r²SCAN run on Nowotny–Juza lithium zinc nitride finished: average self-force constant of Li = 91 N/m, average self-force constant of Zn = 148 N/m, average self-force constant of N = 177 N/m
r2SCAN+rVV10 run on rhombohedral magnesium telluride (MgTe) (space group R-3m, rhombohedral), at T = 600 K finished: 50% thermal conductivity accumulation frequency = 33 1/cm, 90% thermal conductivity accumulation frequency = 75 1/cm